## tetragonal CeRh₂B₂C in I4/mmm, (100) face, film thickness 7.6 Å
PBEsol results
surface energy: 2.24 J/m2

## tetragonal Nb₂PtSi₂ in P4/mbm, neutral Si(Pt), 30-site supercell, all Δμ = 0 relative to the elemental phases
rev-vdW-DF2 results
remark: doubtful: it includes the strain energy of another functional's geometry
E_form: 2.24 eV

## PdAu₈, (110)-oriented film, ~12 Å thick ({100} of the parent cubic lattice), outermost Au replaced by Cu
PBEsol results
remark: doubtful
electronic DOS in a window of about ±0.2 eV centered on the Fermi energy: 0.259 states/eV per atom

## tetragonal Ba₂Bi in I4/mmm, neutral V(Ba) (8-fold site), supercell size: 30 atoms
HSE06 results
electronic DOS in a window of about ±0.4 eV centered on the Fermi energy: 0.355 states/eV per atom

## tetragonal Mn₃Co in P4/mmm, (110) face, film thickness 7.9 Å
r2SCAN results
remark: doubtful
vacuum work function: 4.41 eV

## tetragonal Ta₃Au in P4/mmm, (110) face, film thickness 7.1 Å
PET-MAD-S 1.6 (machine-learned potential) results
surface energy: 2.26 J/m2

## hexagonal Rh₂Zn₄GeSi in P-6m2, (11-20) face, film thickness 6.1 Å
HSE06 results
remark: doubtful: the cells may differ in a second way, such as a distortion that only some of them made, so their differences needn't come from the stated change
electronic DOS in a window of about ±0.2 eV centered on the Fermi energy: 0.353 states/eV per atom

## monoclinic LiCrGe₂O₆ in C2/c, (001) face, film thickness 5.1 Å
r2SCAN+rVV10 results
highest spin moment of any atom: 2.442 Bohr magnetons

## rhombohedral CsBiSTe in R3m, neutral V(Cs), supercell size: 28 atoms
LDA results
theoretical width of the largest electronic gap close to E_F: 1.182 eV
theoretical energy of the lowest unoccupied state relative to the highest occupied state: 0.000 eV

## LaNi2Ga in R-3m, (10-10) surface, 12.0 Å film
HSEsol results
theoretical band gap E_g: 0.00 eV

## L12 TiRh₃, Bi(Ti), site fraction 1/8
PBEsol results
electronic DOS in a window of about ±0.4 eV centered on the Fermi energy: 0.860 states/eV per atom

## rhombohedral Ti₇C₂N₅ in R-3m, P(N) (site 3 of 3), doped with 20% phosphorus
HSE12 results
electronic DOS in a window of about ±0.4 eV centered on the Fermi energy: 0.271 states/eV per atom

## Fe2CoNi3 in P-3m1, (10-10) surface, 4.3 Å film
HSE06 results
theoretical band gap E_g: 0.00 eV

## hexagonal LiBaBi in P6₃/mmc, (11-20) face, film thickness 12.4 Å
PBEsol+D3(BJ) results
electron affinity (EA): 2.99 eV

## rhombohedral Ga₂Al₃PAs₄ in R3m, (11-20) face, film thickness 6.0 Å
HSE06 results
surface energy: 0.83 J/m2

## Ca4Zn2N2BiSb in Pm
HSE06 results
V/N: 22.4 Å3/atom

## orthorhombic PbS₂ in Pnnm, (010) face, film thickness 10.5 Å
PBEsol results
surface energy: 0.21 J/m2

## rhombohedral Nb₃Mo₃AgAl in R3, neutral Nb(Mo), supercell size: 32 atoms
r2SCAN results
mean radial shift ⟨Δr⟩ of the defect's first neighbours (negative if inward): 0.016 Å
displacement d_max of the most displaced host atom: 0.047 Å

## tetragonal NiAg₂Zn₅ in I4/mmm
MACE-MPA-0 (machine-learned potential) results
remark: doubtful: it relaxed to a cell whose proportions differ from the given one's by over 8%
C44: 48.73 GPa
ν_VRH: 0.344
polycrystalline P-wave velocity: 3.972 km/s
S-wave velocity of the polycrystalline material: 1.935 km/s
Debye temperature from elastic wave velocities: 264.5 K

## orthorhombic NaCuS in Cmcm
PET-MAD-S 1.6+D3(BJ) (machine-learned potential) results
V/N: 17.0 Å3/atom

## monoclinic LaY₃Ni₄O₁₀ in Pm
HSE06 results
bulk modulus K: 161 GPa

## monoclinic ordered Hg₀.₄Zn₀.₆Te in Cm, (010) face, film thickness 4.4 Å
HSE06 results
surface energy: 0.15 J/m2

## Hf7C3 in R-3m
r2SCAN+D3(BJ) results
electronic DOS in a window of about ±0.4 eV centered on the Fermi energy: 0.525 states/eV per atom

## trigonal GeBi₂Sb₂Te₇ in P-3m1, As(Te) (next to 3 Sb), site fraction 1/21
rev-vdW-DF2 results
remark: doubtful
substitution energy E_sub: 0.67 eV